Calculated properties

Formula & Space group & Functional & Remark & Formation energy [eV per atom] \\
\hline
YLuCu₂C₂ & Fmmm & r2SCAN+SOC & - & -0.32 \\
Fr₂NaInF₆ & Fm-3m & PET-MAD-S 1.6 (machine-learned potential) & - & -3.00 \\
Pd4Pt4Si & Cm & r²SCAN & - & -0.19 \\
Cu₄Zn₂TiGeS₈ & Pm & GGA-PBEsol & - & -0.63 \\
Y₂Hf₂Ir₃ & R-3m & r²SCAN & - & -0.97 \\
In₃GaAl₂AsP₅ & Cm & SCAN+rVV10 & doubtful: it includes the strain energy of another functional's geometry & -0.44 \\
BaNiSi & Cmce & BEEF-vdW & doubtful: it includes the strain energy of another functional's geometry & -0.47 \\
Ti₃Te₂Se₂ & Pm & r²SCAN & - & -1.12 \\